formula; method; remark; result
a-Ge36As15Se44S5; r2SCAN meta-GGA; a learned potential made the glass; zero-frequency dielectric constant 14.0
a-Si0.5Y0.26Ba0.24O1.31N0.213; r2SCAN meta-GGA; a learned potential made the glass; zero-frequency dielectric constant 11.0
non-crystalline Hf–Zr–Si–O–N (27.8 at.% Hf, 4.3 at.% Zr, 3.6 at.% Si, 50.9 at.% O and 13.5 at.% N); r2SCAN with HSE06's shift; a learned potential made the glass; "calculated Tauc-plot optical bandgap 4.11 eV; n at 633 nm 2.214"
amorphous 66SnO2·22.7SiO2·8.2ZnO·3.1In2O3; r2SCAN meta-GGA; a learned potential made the glass; zero-frequency dielectric constant 12.6